Computed values

Formula & Space group & Case & Method & Remark & Result \\
\hline
Al(111) slab, initially bare, with H surface coverage of 14.5 atoms per square nanometre & - & reaction 1/2 H2(g) → H(surface), periodic surface cell, 0.83 nm² in area & RPBE//r²SCAN+rVV10 & r2SCAN+rVV10 missed its lab check; a rebuilt layer, which a real surface needn't reach & mean reaction energy (from zero up to this coverage) 0.19 eV; mean reaction energy (from 10.9 per nm² up to this coverage) 0.14 eV \\
the gas-phase ion-pair formation e⁻ + YS → Y⁺ + S⁻ + e⁻ & - & - & PBE0-D3(BJ)//ωB97X-D3(BJ) & not checked against measurements; a ground state's spin is unsure & thermochemical threshold energy at 0 K 9.65 eV \\
splitting of RhCl(PF$_{3}$)* into co-products RhCl* and PF$_{3}$* on the (111) face of rhodium & - & - & optB88-vdW//rev-vdW-DF2 & the same calculation in rev-vdW-DF2 missed its lab check & activation barrier from the adsorbed reactant 0.46 eV \\
hydroxylated monoclinic ZrO2(-111), with 4.5 bridging OH per nm² & - & reaction C2H5O* → C2H4 + O* + H* at a full inhibitor layer of ethanol (bound by EtOH + OH* → C2H5O* + H2O; 4.5 per nm²), 1.33 nm² cell & transition-state theory on HSE06-D3(BJ)//r²SCAN+rVV10 & r2SCAN+rVV10 missed its lab check on layers' densities and losses & Arrhenius activation energy of the forward reaction (250 °C) 1.65 eV; log10 of the rate constant of the forward reaction in s⁻¹ (250 °C) -3.1; log10 of the reverse rate constant in s⁻¹ (250 °C) 4.6; Arrhenius activation energy of desorption of the gaseous product (250 °C) 0.32 eV; log10 of the rate constant of desorption of the gaseous product in s⁻¹ (250 °C) 12.6 \\
MoP & P$\bar{6}$m2, no. 187 & unsupported 1.12-nm-thick nanosheet with (10$\bar{1}$0) faces, made, 8-atomic-layer slab, asymmetric termination, ordered H adsorption on the P-terminated top side at a coverage of 9.7 × 10¹⁴ atoms/cm² & PBEsol on rescaled r²SCAN geometries & not checked against measurements & adsorption energy per H atom (against ½ H2, negative if bound, without zero-point energy) -0.39 eV \\
β-N$_{4}$Si$_{3}$ & P6$_{3}$/m, no. 176 & $\mathrm{Re_{Si}}$, total spin moment of 2 μB in the +1 charge state and 1 μB in the 0 charge state & HSE06 & such values missed their lab check & relaxation energy (charge +1, from the geometry of charge 0) 0.63 eV; Huang Rhys factor (charge +1, from the geometry of charge 0) 14; effective phonon energy (charge +1, along the +1/0 configuration coordinate) 35 meV; relaxation energy (charge 0, from the geometry of charge +1) 0.62 eV; Huang Rhys factor (charge 0, from the geometry of charge +1) 13; effective phonon energy (charge 0, along the +1/0 configuration coordinate) 35 meV \\
monoclinic Hf$_{0.5}$Zr$_{0.5}$O$_{2}$ (P21/c) alloyed with Ce at 6.25% of the metal sites & - & polar-phase (111) in-plane lattice, ε$_{∥}$ = +3%, this phase in its lowest-energy epitaxial orientation, single quasirandom Hf$_{15}$Zr$_{15}$Ce$_{2}$O$_{64}$ supercell & r²SCAN+rVV10 & - & effective coordination number of O 3.4; mean bond length of O 2.143 Å \\
Ge & Fd-3m & Sb on Ge's site at the intrinsic stacking fault on (111), charge 0, with its carrier, as in a heavily doped crystal & r²SCAN (VASP) & - & relaxation volume (far from the fault) 18.9 Å³ \\